{"compound": "protonolysis reaction IrF6 + CH3CH(CH3)OH → Ir(CH3CH(CH3)O)F5 + HF in the gas phase", "method": "ωB97X-D3(BJ)", "Ir-O bond length in the first product (bond formed by the reaction) [Å]": 1.84, "Mayer bond order of the new Ir-O bond in the first product": 1.16, "q_Ir (Hirshfeld, product 1) [e]": 0.80, "H–F internuclear separation for the new bond in the second-listed product [Å]": 0.93, "second-product Mayer bond order for the newly created H–F bond": 0.97}
{"compound": "gaseous Ir(acac)(cod)", "system": "acac: acetylacetonato, cod: 1,5-cyclooctadiene", "method": "PBE0-D3(BJ)", "R(Ir-O), central atom-ligand [Å]": 2.039, "shortest Ir–C bond distance between the central atom and a ligand [Å]": 2.080, "maximum Ir-C distance between the central atom and its ligands [Å]": 2.093, "IAO atomic charge at the Ir center [e]": 0.73, "net atomic charge of the central iridium atom by Bader partitioning [e]": 0.78}
{"compound": "ligand-exchange reaction Ir(acac)(CO)2 + BCl3 → IrCl(CO)2 + BCl2OC(CH3)(CHC(CH3)(O)) in the gas phase", "system": "acac: acetylacetonate", "method": "ωB97X-D3(BJ)", "length of the first reactant's iridium–oxygen bond undergoing reaction [Å]": 2.04, "Mayer bond order in reactant 1 of the Ir–O bond involved in the reaction": 0.94, "Ir partial charge in the first reactant (Hirshfeld scheme) [e]": 0.09, "second reactant's reacting B–Cl bond length [Å]": 1.74, "Mayer bond order of the reacting B-Cl bond in the second reactant": 1.33, "Hirshfeld charge at the B center of the second reactant [e]": 0.16}